crystal	symmetry	case	theory	remark	surface energy σ [J/m^2]
C-type AlP3O9	-	(001) slab	r²SCAN	may be polar	1.42
Ga4GeS4	Pa-3	(100) surface	r²SCAN	-	0.73
CsBiMnCl6	P312, #149	(10-11) slab	r²SCAN+U+rVV10	-	0.20
antiperovskite Sc3InN	-	(210) slab	r²SCAN	-	1.85
NaTl3Te2	C2/m	(20-1) surface	r²SCAN+rVV10	perhaps lowered by a distortion	0.20
Rb2Zn3S4	Ibam, #72	(112) slab	r²SCAN	-	0.36
BiSb4Te7	P-3m1, #164	(0001) slab	r²SCAN+rVV10	-	0.18
Cu2ZnGeTeS3	P1, #1	(011) slab	r²SCAN+rVV10	-	0.58